Computed values

- MgInGaTe4 (I-4, No. 82), (101) slab: r2SCAN+rVV10 (remark: may be polar) surface energy per unit area 0.59 J m-2
- YCu6Ga6 (Immm, No. 71), (001) slab: DFT (r2SCAN) (remark: on the YCu2Ga2 side of (001), nearest to Cu) DFT-r2SCAN energy of side-by-side NH3 dissociation products -1.47 eV